According to r2SCAN on r2SCAN+rVV10 geometries, a surface Ti atom (bonded to 5 O; 0.9 Å below the surface's top heavy atom; one of 6 alike) of bare, unpassivated (101) surface of the anatase polymorph of TiO2 has a ground-state QTAIM charge of Ti of 2.26 e and a Bader charge on core-ionised Ti, counting the hole's positive charge of 2.06 e.
According to r²SCAN, interstitial H in amorphous In-Zn oxide (In:Zn = 1:2) (156-atom sample no. 4, Fermi level at the conduction band minimum, against ½H2) (remark: a learned potential made the glass; not checked against measurements) has a defect formation energy at the lowest-energy site, q = +1 of -1.38 eV and a defect formation energy at the lowest-energy site (q = -1, only the hydride counted for q = -1) of 1.12 eV.
According to r2SCAN+rVV10, calcium- and tin-codoped wurtzite GaN, with 12.5% and 12.5% of cation sites occupied, respectively (no applied stress, one SQS realization with cell contents Ga36Ca6Sn6N48) (remark: not checked against measurements) has a lattice constant a of 3.295 Å and a c-axis lattice constant of 5.298 Å.
At the PBEsol on r2SCAN+rVV10 geometries level, the TiN/o-Hf0.5Zr0.5O2/TiN stack in short circuit ((001)-oriented Pca2_1 film, Ti-terminated (111) electrodes) (8 cation planes thick, ordered alloy, rock-salt TiN strained to fit the film, abrupt single-domain model, polarization counted from cubic fluorite, with 1/2 F added for each outermost cation at its top interface) (remark: not checked against measurements; sensitive to spin) shows an average electron barrier of the two contacts, poled up minus poled down of 0.24 eV.